Calculated properties

PtZr₄HfS₁₂ (C2/m, no. 12) / DFT-LDA (remark: doubtful: it includes the strain energy of another functional's geometry) / alloy formation enthalpy from the P3̄1m parent compounds Zr₂PtS₆ and HfZr₂S₆: 5.066 meV/atom